Computed values

An interstitial F atom paired with a substitutional vanadium impurity at the Si site in 4H-CSi (4H polytype, charge +1, spin 1/2, on the quasi-cubic site of Si, about C1 symmetry) was studied in r2SCAN on HSE06 geometries, where its total spin-up minus spin-down population of the C atoms equals 0.02 electrons, its total spin-up minus spin-down population of the F atoms equals 0.02 electrons, its total spin-up minus spin-down population of the Si atoms equals 0.06 electrons and its total spin-up minus spin-down population of the V atoms equals 0.90 electrons.